Simulation summary

[transition-state theory on optB88-vdW//r²SCAN+rVV10] OH-terminated amorphous TiO2 (4.1 OH nm⁻²), reaction [C6H5N]H* + Ru(EtCp)2 → [C6H5N]Ru(EtCp)* + EtCpH (Ru(EtCp)2 = bis(ethylcyclopentadienyl)ruthenium) at a full inhibitor layer of aniline (bound by aniline + OH* → C6H6N* + H2O; 2.7 per nm²), less one molecule per cell,, 1.46 nm² supercell, gas pressure 10 Pa (remark: not checked against measurements; an unconfirmed saddle; one patch of a glass that a learned potential made; with estimated vibrations): log10 of the first-order rate constant for reaction of the adsorbed species, in s⁻¹, at 250 °C = -6.5